Simulation summary

Within r²SCAN, Y2CuAgSn (Amm2) (at 2 GPa) is found to have a longest distance from Ag to its first shell of neighbours of 3.019 Å and a change in volume of -2.527 %.
Within r²SCAN, AuAg$_{2}$ (C2/m, #12) (biaxially strained by -2.25% in the (001) plane) is found to have a longest distance from Ag to its first shell of neighbours of 2.961 Å and a strain normal to the (001) plane of 2.792 %.
Ag$_{2}$PbO$_{2}$ (C2/c, #15) (biaxially strained by +1.2% in the (010) plane) was studied in r²SCAN, where its longest distance from Ag to its first shell of neighbours equals 2.106 Å and its strain normal to the (010) plane equals -1.748 %.
Within r²SCAN, Pt$_{2}$AgAu (P2/m, #10) (biaxially strained by -1% in the (001) plane) is found to have a longest distance from Ag to its first shell of neighbours of 2.889 Å and a strain normal to the (001) plane of 0.979 %.
AgAuS (P2$_{1}$/m, #11) (biaxially strained by +2% in the (100) plane) was studied in r²SCAN+D3(BJ), where its longest distance from Ag to its first shell of neighbours equals 2.526 Å and its strain normal to the (100) plane equals -3.039 %.
Within r²SCAN, Au$_{3}$Ag$_{4}$ (Immm, #71) (uniaxial [010] strain of +2.4%) is found to have a longest distance from Ag to its first shell of neighbours of 2.941 Å and a mean transverse strain of -0.947 %.
Within r²SCAN, CaAg$_{3}$Ga$_{2}$ (Cmmm, #65) (biaxially strained by +1% in the (001) plane) is found to have a longest distance from Ag to its first shell of neighbours of 3.496 Å and a strain normal to the (001) plane of -0.665 %.
Ag$_{2}$SiS$_{3}$ (Cc, #9) (uniaxial [010] strain of -2%) was studied in r²SCAN, where its longest distance from Ag to its first shell of neighbours equals 2.630 Å and its mean transverse strain equals 0.858 %.